DFT results

formula  symmetry  case  functional  result
FrKMnF5  Pmmm  under +1.8% shear between [001] and [100]  DFT (PBEsol)  largest single-site spin moment (m_max) 3.279 μB; E_strained − E_unstrained 0.272 meV/atom; shear stress 0.246 GPa
α-SrSiO3  C2/c  +2.4% axial strain in the [010] direction  B3PW91  calculated direct band gap 6.779 eV